First-principles data

palladium (Pd), (110) film, about 8 Å thick | optB88-vdW | density of electronic states g(E) within roughly 0.2 eV on either side of the Fermi level 2.414 states/eV per atom
(100)-oriented orthorhombic nickel monosilicide surface (Pnma, #62), 10.4 Å film | vdW-DF-C09 | density of electronic states g(E) within roughly 0.2 eV on either side of the Fermi level 0.391 states/eV per atom
(110)-oriented Ti2CoAl3 surface (P4mm, #99), 6.1 Å film | r²SCAN | density of electronic states g(E) within roughly 0.2 eV on either side of the Fermi level 0.961 states/eV per atom
V2PAsS6 (Cm, #8) | PBE+D3(BJ) | density of electronic states g(E) within roughly 0.2 eV on either side of the Fermi level 0.511 states/eV per atom | spin polarisation in the vicinity of the Fermi level 99.85 % | largest local spin magnetic moment μ_spin 1.807 μ_B
(100)-oriented WMoO4 surface (Cmmm, #65), 3.5 Å film | GGA-PBEsol | density of electronic states g(E) within roughly 0.2 eV on either side of the Fermi level 0.802 states/eV per atom
IrPd (P4/mmm, #123) | GGA-PBE | density of electronic states g(E) within roughly 0.2 eV on either side of the Fermi level 1.293 states/eV per atom | shear modulus (VRH average) 115.4 GPa | E_Hill 300.9 GPa | C11 425.3 GPa | C12 155.6 GPa | C13 201.2 GPa
molybdenum phosphide (MoP) (P63/mmc, #194) | PW91 | density of electronic states g(E) within roughly 0.2 eV on either side of the Fermi level 0.431 states/eV per atom | average Fermi velocity 5.966 10⁵ m/s
(100)-oriented MgCu2SnSe4 surface (C2/m, #12), 19.0 Å film | GGA-PBE | density of electronic states g(E) within roughly 0.2 eV on either side of the Fermi level 0.319 states/eV per atom